First-principles data

NaTlBaO3 (space group C2/c) by DFT-r2SCAN -> volumetric mass density 7.02 g/cm³, decomposition energy ΔE_d (compound minus competing phases) -2 meV atom⁻¹, atomization energy per atom 4.00 eV/atom
Fe1 Ga2 Se4 (space group No. 82), elements: metals by DFT-r2SCAN -> lowest antisite pair formation energy 0.20 eV
Ba4 Fe4 O11 (space group No. 1) by DFT-r2SCAN -> shear elastic modulus 50 GPa, tensile modulus 128 GPa
Hf1 Mo1 O4 (space group No. 65) by r2SCAN+rVV10 -> volumetric mass density 7.84 g/cm³, decomposition energy ΔE_d (compound minus competing phases) 138 meV atom⁻¹, atomization energy per atom 6.89 eV/atom
Hf6Pb2Si (space group P-62m) by DFT-r2SCAN -> formation energy per atom -0.39 eV/atom
Fe3Pd4 (space group C2/m), (001) surface by DFT-r2SCAN -> surface energy 1.80 J/m²
Ca1 P1 (space group No. 189) by HSE06+D3 -> total magnetic moment per atom 0.00 μB/atom
Fe6 Ga6 Sm1 (space group No. 71), (101) surface by DFT-r2SCAN -> surface energy 1.59 J/m²
La3 Si1 (space group No. 62), (010) surface by DFT-PBEsol -> vacuum work function 2.70 eV
SiC6As2H18Cl4 (space group No. 14) by r2SCAN+rVV10 -> hole polaron level depth (ε_pol − E_VBM) 3.01 eV, self-trapping energy of the hole polaron 0.874 eV
Ag2CdSiTeS3 (space group Cm), (111) surface by DFT-r2SCAN -> surface energy 0.33 J/m²
Ti2W (space group P-3m1) by DFT-r2SCAN -> cell volume per atom 16.3 A^3/atom
K2 Mg3 P4 Si1 (space group No. 21) by DFT-HSE06 -> theoretical band-gap energy 2.00 eV
Sr (space group Fm-3m), no spin by r2SCAN+rVV10 -> volumetric mass density 2.61 g/cm³, atomization energy per atom 1.94 eV/atom, Fermi-level density of states 1.52 per eV per atom; vs experiment: Sr (Fm-3m): cohesive energy = 164.4 kJ/mol (enthalpy of atomisation); Sr (α (fcc), Fm-3m): density = 2.6 g/cm³
Be7 Cr1 Sb16 Sn8 (space group No. 82) by HSEsol -> total magnetic moment per atom 0.13 μB/atom
As1 In1 Te3 (space group No. 160) by r2SCAN+rVV10 -> cell volume per atom 32.6 A^3/atom